Q: What does HSE06+D3(BJ) give for Hf2Zr2S5Te3 (Pm) (-1.2% strain applied along the [001] axis)?
A: The average DOS within approximately ±0.4 eV of the Fermi level is 0.100 states/eV per atom.

Q: What does r2SCAN give for ZrPtAl (P-62m) (-3% strain applied along the [1-100] axis)?
A: The average transverse strain is 1.201 %.

Q: What does PBEsol give for Ga2AlN2P (Imm2) (ε_biax = +1% in the (010) plane, all other strains zero)?
A: The median optical transition energy is 5.444 eV, the elastic strain energy is 2.619 meV atom⁻¹ and the direction-averaged in-plane stress σ_ip (positive for tension) is 3.113 GPa.

Q: What does r2SCAN give for SrCaPd2Al4Si2 (C2) (biaxial ε_∥ = -1.2%, (100) plane) (remark: doubtful)?
A: The elastic strain energy is 2.743 meV atom⁻¹.